Calculated properties

| Formula | Symmetry | Case | Functional | Work function [eV] |
|---|---|---|---|---|
| PdAg | R-3m | (10-17) surface | r2SCAN | 4.65 |
| CoOs2Au2Al4(0 0 1) slab | #139 | - | r2SCAN | 5.18 |
| PrCoSn2(0 1 0) slab | #11 | - | r2SCAN | 4.10 |
| CoCuIn2Sn4(0 0 1) slab | #12 | non-spin-polarized | r2SCAN | 4.25 |
| Cs2NH2(0 0 1) slab | #5 | - | r2SCAN+rVV10 | 2.36 |
| Sc2Co3Ge | P63/mmc | (10-12) surface | r2SCAN | 3.14 |
| Zr3Bi2N2(0001) slab | #166 | - | r2SCAN | 4.02 |
| Ta4CN3(10-10) slab | #194 | - | r2SCAN | 4.99 |
| CaNiGe3(1 0 0) slab | #107 | non-spin-polarized | r2SCAN | 4.04 |
| Ti2Mo3N6(11-23) slab | #193 | - | r2SCAN | 3.80 |
| NaSnTe(0001) slab | #164 | - | r2SCAN+rVV10 | 3.67 |
| Y3Zr2PbSn2(0 0 1) slab | #63 | - | r2SCAN | 3.27 |
| MnPt (platinum manganese) | #123 | (1 0 2) surface | r2SCAN | 4.11 |
| Pt4AgSn5(0 1 0) slab | #63 | - | r2SCAN | 4.44 |
| BaNi2Ge2 | I4/mmm | (103) surface, no spin | r2SCAN+rVV10 | 3.19 |
| PaTe3(0 0 1) slab | #11 | - | vdW-DF-cx | 4.84 |
| ZrFeSb(1 1 0) slab | #216 | - | r2SCAN | 4.01 |
| ScWC2(10-10) slab | #194 | - | r2SCAN | 3.69 |
| TlReO3(1 0 0) slab | #63 | - | r2SCAN | 3.20 |
| YPd5Hg2(1 1 4) slab | #139 | - | LDA | 4.66 |
| CoSn2 | I4/mcm | (100) surface | r2SCAN | 4.37 |
| Rh2SiSb(0 1 1) slab | #11 | - | PBEsol | 4.71 |
| RhAl (rhodium aluminide) | #198 | (1 1 0) surface | r2SCAN | 4.50 |
| TiRu4AlSi2 | P4/mmm | (113) surface | r2SCAN | 4.57 |
| Al3Mo8N16 | P2/m | (10-1) surface | r2SCAN | 5.47 |
| Ti7WRu6(11-20) slab | #148 | - | r2SCAN | 3.98 |
| LiTa4Os5(1 1 -1) slab | #12 | - | r2SCAN | 4.17 |
| Ac3Ge2C12 | P-3m1 | (0001) surface | r2SCAN+D4 | 3.56 |
| Ca3SbO(1 1 0) slab | #221 | - | r2SCAN+rVV10 | 3.10 |
| Ta2W3Re2Al2(0 0 1) slab | #139 | - | r2SCAN+rVV10 | 3.63 |
| PdSn2 | I4/mcm | (112) surface | r2SCAN | 4.36 |
| HfW4C5(0001) slab | #194 | - | r2SCAN | 3.68 |